Simulation summary

HSE06 run on Fe5As (010) (Cmmm), 17.8 Å slab (remark: doubtful) finished: work function = 4.56 eV
PBEsol run on CuAl5 (101) (P4/mmm), 8.2 Å slab finished: density of states within about 0.2 eV of the Fermi level = 0.365 states/eV per atom
DD-r²SCANH run on wurtz-stannite Cu2CdSiS4, Rh_Cd, 1/4 substitution (remark: doubtful) finished: theoretical widest gap near the Fermi level = 0.909 eV; vs lab value: undoped Cu2CdSiS4 (wurtz-stannite, Pmn21): band gap = 2.45 eV (300 K, indirect)
HSE06 run on Eu3GaO6 (Cmc21), neutral O vacancy (site 4 of 4), 40-atom cell, from the pure elements (remark: doubtful: it includes the strain energy of another functional's geometry) finished: formation energy = 4.96 eV
HSE06+D3 run on Sn2PtS6 (C2/m), atomically thin sheet, thickness of 2 layers finished: mean electron effective mass = 0.65 m_e
r2SCAN run on MnCoPt2Ni2 (001) (P2/m), 12.7 Å slab finished: surface energy = 1.37 J/m2
vdW-DF-cx run on Hf5SSe8Te (Cm) finished: theoretical smallest direct gap = 0.834 eV
HSE06 run on Sn2Ge6S4TeSe3 (Cm) finished: theoretical band gap = 0.24 eV
r²SCAN+rVV10 run on Ni3GeTe2 (P63/mmc), atomically thin sheet, thickness of 2 layers finished: density of states within about 0.2 eV of the Fermi level = 0.542 states/eV per atom
HISS run on Au8Ag2InGa (C2/m) (remark: doubtful: it includes the strain energy of another functional's geometry) finished: energy of mixing from Au4AgGa and Au4AgIn in the Cmmm structure = 2.156 meV/atom
r2SCAN run on Ag2S3 (010) (Fdd2), 12.3 Å slab finished: mean distance to the nearest neighbour = 2.229 Å, distance between the film's outermost nuclei = 10.35 Å, shortest distance between two atoms = 2.070 Å
HSE06 run on PdZrMoSe6 (Cm), neutral Pd_i, 27-site supercell, all Δμ = 0 relative to the elemental phases (remark: doubtful: it includes the strain energy of another functional's geometry) finished: formation energy = -0.29 eV
HSE06 run on Ti7Sn4 (10-11) (R-3m), 9.5 Å slab finished: work function = 3.76 eV
HSE12s run on Hf2NbC3 (P-3m1) finished: density of states within about 0.4 eV of the Fermi level = 0.198 states/eV per atom
PBEsol+DMFT run on FeCu4S4 (I-42m), neutral V_Fe, 36 atoms per supercell finished: largest lasting moment of a d shell in the paramagnet = 2.680 μB, largest instantaneous moment of a d shell = 2.917 μB
LDA run on Pb3Zn2Sn3S8 (Cm) finished: theoretical band gap = 0.60 eV
r²SCAN+D3(BJ) run on scheelite LiYF4, neutral V_Y, 24 atoms per supercell finished: net spin moment of the cell = 3 μB, largest spin moment on one atom = 0.491 μB
HSE06 run on Rh3IrGe4 (Pm), neutral Ir_i, 32 atoms per supercell finished: density of states within about 0.4 eV of the Fermi level = 0.257 states/eV per atom
PBEsol run on MgTi4SnC2 (P-6m2) finished: density of states within about 0.4 eV of the Fermi level = 0.595 states/eV per atom
r2SCAN run on Co2Ni3Si10 (Immm) finished: volume = 12.7 Å³/atom
PBEsol run on Cs2BaCdAs2 (P-4m2) finished: shear modulus (Hill average) = 8.97 GPa, Young's modulus (Hill average) = 23.62 GPa, elastic constant C11 = 35.42 GPa, elastic constant C12 = 20.10 GPa, elastic constant C13 = 12.82 GPa, elastic constant C33 = 32.23 GPa
mTASK run on BeCdSe2 (100) (Pmn21), 7.8 Å slab finished: ionization energy = 6.21 eV
r²SCAN+D3(BJ) run on Ca2AsH (P4/nmm), (100) surface, 10.9 Å film finished: electron affinity = 1.58 eV
CAM-B3LYP run on Sr2Ba3CaN2Sb2 (Fmmm) (remark: doubtful: it includes the strain energy of another functional's geometry) finished: energy of mixing from SrCa2NSb and SrBa2NSb in the P4/mmm structure = 22.02 meV/atom
LDA run on NiAl6 (R-3) finished: density of states within about 0.2 eV of the Fermi level = 0.375 states/eV per atom
r2SCAN run on La14YAl (P4/mmm), neutral V_La (site 1 of 5), 32 atoms per supercell finished: density of states within about 0.4 eV of the Fermi level = 1.418 states/eV per atom
revPBE0 run on Cs2RbK2CuSb2 (R-3m), neutral V_Rb, 32 atoms per supercell (remark: doubtful: the cell, or its vacuum, may be too small for this result) finished: theoretical widest gap near the Fermi level = 1.563 eV, theoretical gap between filled and empty levels = 0.712 eV
PBEsol run on Pt6Ni2Al (001) (C2/m), 7.7 Å slab finished: density of states within about 0.2 eV of the Fermi level = 1.344 states/eV per atom, largest spin moment on one atom = 0.000 μB, spin polarisation near the Fermi level = -13.56 %
HSEsol run on CsCNSe (100) (Pnma), 8.1 Å slab finished: theoretical smallest direct gap = 4.709 eV
GW (G0W0@r²SCAN) run on InAl4P2As3 (I-4m2), Ti_In, 1/5 substitution finished: theoretical gap between filled and empty levels = 0.741 eV
PBEsol run on RhGaSb (F-43m) finished: density of states within about 0.4 eV of the Fermi level = 0.396 states/eV per atom
PBEsol run on MgZrGa2 (P4/mmm), neutral Zr_Mg, 32 atoms per supercell finished: density of states within about 0.4 eV of the Fermi level = 0.384 states/eV per atom